{"formula": "Rh2MoO6", "sg": "P42/mnm", "case": "(001) surface, 4.5 Å film", "xc": "r2SCAN", "mean distance to the nearest neighbour [Å]": 1.895, "distance between the film's outermost nuclei [Å]": 2.859, "shortest distance between two atoms [Å]": 1.886}
{"formula": "(100)-oriented ZrNi5B2 surface", "sg": "Immm", "case": "5.1 Å thick film", "xc": "r2SCAN", "mean distance to the nearest neighbour [Å]": 2.065, "distance between the film's outermost nuclei [Å]": 3.478, "shortest distance between two atoms [Å]": 1.969}
{"formula": "BaSrMgAs2", "sg": "Cmc21", "case": "(100) surface, 9.0 Å film", "xc": "HSE06", "mean distance to the nearest neighbour [Å]": 2.815, "distance between the film's outermost nuclei [Å]": 6.973, "shortest distance between two atoms [Å]": 2.566}
{"formula": "(10-10)-oriented IrAl6Si2 surface", "sg": "P-62m", "case": "5.8 Å thick film", "xc": "r2SCAN", "mean distance to the nearest neighbour [Å]": 2.503, "distance between the film's outermost nuclei [Å]": 4.121, "shortest distance between two atoms [Å]": 2.459}